First-principles data

Ag2Zn2F7(100) in Fd-3m, #227, outermost layer Ag (out of Ag2Zn2), subsurface 4 F (out of 5 F) and F and, on the other side, outermost layer F (out of 5 F), subsurface F, AgZn2 (out of Ag2Zn2) and F
functional: DFT-r2SCAN
mean surface energy: 0.63 J/m²
mean tensile surface stress averaged over directions: 0.4 N/m